First-principles data

Task: estimate the PBE result for a 2D slab of Ge₂SSe.
Answer: electron affinity (EA) 3.57 eV

Q: What does HSE06@PBE give for a 2D slab of molybdenum telluride MoTe₂?
A: The electron affinity (EA) is 3.30 eV.

Q: What does r²SCAN give for a sheet of SnHgSeTe (remark: doubtful)?
A: The electron affinity (EA) is 3.72 eV.

Q: What does PBEsol give for a sheet of WMoS4?
A: The electron affinity (EA) is 4.01 eV.

Q: What does PBE0@PBE give for a sheet of HfZrS4 (+3% biaxial strain in its plane)?
A: The electron affinity (EA) is 4.25 eV.

Task: estimate the r2SCAN+rVV10 result for a sheet of GeBiSbS4 (remark: doubtful).
Answer: electron affinity (EA) 4.92 eV

Q: What does PBE give for a 2D slab of Sn₂SSe (remark: doubtful)?
A: The electron affinity (EA) is 3.36 eV.

Q: What does MS2 give for a 2D slab of indium gallium sulfide InGaS₂ (remark: doubtful)?
A: The electron affinity (EA) is 4.31 eV.

Q: What does PBEsol give for a 2D slab of gallium telluride GaTe (on the lattice of GaSe)?
A: The electron affinity (EA) is 3.66 eV.

Task: estimate the PBEsol result for a 2D slab of SnYSbS₄ (on the lattice of ScSnSbS4) (remark: doubtful).
Answer: electron affinity (EA) 4.32 eV

Task: estimate the PBE+D4 result for a 2D slab of BN.
Answer: electron affinity (EA) 1.27 eV

Task: estimate the PBEsol result for a 2D slab of GeSe (+1% biaxial strain in its plane).
Answer: electron affinity (EA) 3.50 eV